Simulation summary

Task: estimate the PET-OMat-S (machine-learned potential) result for LuInCu<sub>2</sub>Te<sub>4</sub> (space group P2/m).
Answer: incompressibility 40 GPa